DFT results

## cubic Sc2GeO4 (No. 227)
DFT-PBEsol results
remark: without LO-TO splitting
highest zone-center phonon: 561 cm⁻¹